{"compound": "Ba3PaPu2O9", "space_group": "C2/m", "method": "r2SCAN+U", "mean atoms-in-molecules (AIM) basin volume for Ba [Å³]": 24.8, "mean atoms-in-molecules (AIM) basin volume for Pa [Å³]": 15.4, "mean atoms-in-molecules (AIM) basin volume for Pu [Å³]": 16.9, "mean atoms-in-molecules (AIM) basin volume for O [Å³]": 15.2}
{"compound": "Hf2Zn3Al", "space_group": "Fmmm", "method": "DFT (r2SCAN)", "mean atoms-in-molecules (AIM) basin volume for Hf [Å³]": 15.9, "mean atoms-in-molecules (AIM) basin volume for Zn [Å³]": 18.1, "mean atoms-in-molecules (AIM) basin volume for Al [Å³]": 14.3}
{"compound": "Rb3KAg2Sb2", "space_group": "Pm", "method": "r2SCAN+rVV10", "mean atoms-in-molecules (AIM) basin volume for Rb [Å³]": 31.0, "mean atoms-in-molecules (AIM) basin volume for K [Å³]": 25.0, "mean atoms-in-molecules (AIM) basin volume for Ag [Å³]": 34.1, "mean atoms-in-molecules (AIM) basin volume for Sb [Å³]": 50.8}
{"compound": "SbF3", "space_group": "Imm2", "method": "r2SCAN+rVV10", "mean atoms-in-molecules (AIM) basin volume for Sb [Å³]": 18.8, "mean atoms-in-molecules (AIM) basin volume for F [Å³]": 14.2}
{"compound": "CmHI2", "space_group": "R3m", "method": "r2SCAN+rVV10", "mean atomic basin volume of curium from Bader analysis [Å³]": 19.4, "mean atoms-in-molecules (AIM) basin volume for H [Å³]": 8.0, "mean atoms-in-molecules (AIM) basin volume for I [Å³]": 41.4}
{"compound": "ThCo2Ge2", "space_group": "I4/mmm", "method": "DFT (r2SCAN)", "mean atoms-in-molecules (AIM) basin volume for Th [Å³]": 21.5, "mean atoms-in-molecules (AIM) basin volume for Co [Å³]": 13.6, "mean atoms-in-molecules (AIM) basin volume for Ge [Å³]": 17.4}
{"compound": "LuSeI", "space_group": "Pmmn", "method": "r2SCAN+rVV10", "mean atoms-in-molecules (AIM) basin volume for Lu [Å³]": 14.7, "mean atoms-in-molecules (AIM) basin volume for Se [Å³]": 35.4, "mean atoms-in-molecules (AIM) basin volume for I [Å³]": 49.6}
{"compound": "Pd3Bi", "space_group": "P63/mmc", "method": "DFT (r2SCAN)", "mean atoms-in-molecules (AIM) basin volume for Pd [Å³]": 16.7, "mean atoms-in-molecules (AIM) basin volume for Bi [Å³]": 19.1}